Simulation summary

β-Si₃N₄(0001) slab covered with 6.0 F/nm² and 6.0 NH/nm², etch step (*N)2(*NH)SiF + H2O(g) → (*N)2SiF(OH)···*NH2 (H2O adding across the Si-N back bond (to *NH)), 1.50 nm² cell by r²SCAN+rVV10 (remark: charges from the smooth valence density) -> total Bader charge of the atoms that came from the gas (at the transition state) -0.12 e, total Bader charge of the atoms that came from the gas (with the products adsorbed) -0.27 e
geminal-silanol-terminated α-quartz SiO₂(0001) (9.7 OH nm⁻²), etch step (*O)2SiCl2 + Cl2(g) → (*O)SiCl3 + *OCl (Cl2 breaking the Si-O back bond), 1.44 nm² cell by r²SCAN+rVV10 (remark: charges from the smooth valence density) -> total Bader charge of the atoms that came from the gas (with the products adsorbed) -0.46 e